Computed values

PET-OMAD-S (machine-learned potential) run on Sc2SbBi (space group R-3m), neutral Bi-on-Sb antisite, 28-atom cell, from the pure elements finished: ΔEf = 0.51 eV
DFT-PBEsol run on CuTe2Se2 (space group P-1), neutral Te vacancy, 30-atom cell, from the pure elements finished: ΔEf = 0.64 eV
DFT-HSE06 run on GaIn5As6 (space group #156), Vac_As^0 defect (site 3 of 6), 36-atom cell, from the pure elements (remark: doubtful: it includes the strain energy of another functional's geometry) finished: ΔEf = 3.01 eV
DFT-PBEsol run on ZrNbNO3 (space group P21), neutral N vacancy, 24-atom cell, from the pure elements finished: ΔEf = 2.99 eV
rev-vdW-DF2 run on Hf2TiSi2 (space group P4/mbm), neutral Si vacancy, 30-atom cell, from the pure elements (remark: doubtful: it includes the strain energy of another functional's geometry) finished: ΔEf = 3.52 eV
HSE06+D3(BJ) run on Hf2TiSnS8 (space group P3m1), neutral S vacancy (site 4 of 8), 36-atom cell, from the pure elements (remark: doubtful: it includes the strain energy of another functional's geometry) finished: ΔEf = 2.15 eV
AM05 run on Au3Pt2Ba (space group #191), Vac_Ba^0 defect, 36-atom cell, from the pure elements (remark: doubtful: it includes the strain energy of another functional's geometry) finished: ΔEf = 5.89 eV
DFT-PBEsol run on Ga2Ti5C3 (space group #166), Ti_Ga^0 defect, 40-atom cell, from the pure elements finished: ΔEf = 1.53 eV
r2SCAN+rVV10 run on Mo3TiSe2Te6 (space group #156), Vac_Te^0 defect (site 3 of 6), 36-atom cell, from the pure elements finished: ΔEf = 2.87 eV
DFT-HSE06 run on ordered Ta0.5Nb0.5N (space group #189), Vac_Ta^0 defect (site 1 of 2), 36-atom cell, from the pure elements (remark: doubtful: it includes the strain energy of another functional's geometry) finished: ΔEf = 4.42 eV
PET-OMat-S (machine-learned potential) run on PbP2O6 (space group #14), Vac_P^0 defect (site 1 of 4), 72-atom cell, from the pure elements finished: ΔEf = 9.93 eV
TM run on Ti2As (space group #157), Vac_Ti^0 defect (12-fold site), 54-atom cell, As-rich (remark: doubtful: it includes the strain energy of another functional's geometry) finished: ΔEf = -0.65 eV